First-principles data

aqueous [Ti(NH2O)(OH)3(H2O)], roughly octahedral, singlet, ligand bound by 1 O on N and 1 amine N; ligand, in any protonation state: hydroxylamine / B3LYP-D4/C-PCM with no outer waters / O-H bond length of the most positive H: 0.970 Å / zero-point energy: 243.9 kJ/mol / coordination number of Ti: 6
aqueous species Cu(C₃H₃NS)(H₂O)₅²⁺, octahedral, doublet, ligand bound by 1 ring N; ligand, in any protonation state: thiazole / B3LYP-D4/C-PCM with no outer waters / O-H bond length of the most positive H: 0.972 Å / zero-point energy: 469.5 kJ/mol / coordination number of Cu: 6
neutral complex [B(H₃SiO₄)(OH)₂] in water, trigonal planar, singlet, ligand bound by 1 O, protonated at O ×3; ligand, in any protonation state: silicate / B3LYP-D4/C-PCM with no outer waters / O-H bond length of the most positive H: 0.969 Å / zero-point energy: 213.3 kJ/mol / coordination number of B: 3
[Hf(C₆H₄O₂)(OH)₄]2- in aqueous media, octahedral, singlet, ligand bound by 2 phenolic O; ligand, in any protonation state: catecholate / B3LYP-D4/C-PCM with no outer waters / O-H bond length of the most positive H: 0.967 Å / zero-point energy: 351.4 kJ/mol / coordination number of Hf: 6